compound; symmetry; theory; remark; result
ordered LiMg₀.₂₅Zn₀.₇₅As; P4̄3m; PBEsol; -; "hole mass (harmonic mean over directions) 0.151 m_e; shear modulus (Hill average) 41.57 GPa; Young's modulus (Hill average) 100.3 GPa; highest zone-centre vibration of the computed cell 393.8 cm⁻¹; energy of mixing from LiMgAs and LiZnAs in the F-43m structure 13.02 meV/atom; Poisson's ratio (Hill average) 0.207"
MoIn2SbO8; Cmmm; r2SCAN-L; not the ground state; "hole mass (harmonic mean over directions) 0.957 m_e; largest spin moment on one atom 0.851 μB"